{"compound": "pseudomorphic Mg on clean cubic TaN(100)", "system": "3 monolayers", "method": "r2SCAN+rVV10", "remark": "includes a change of the substrate itself; a soft, vacancy-free slab, unlike the real crystal", "shortest distance from the first layer to substrate N [Å]": 2.43}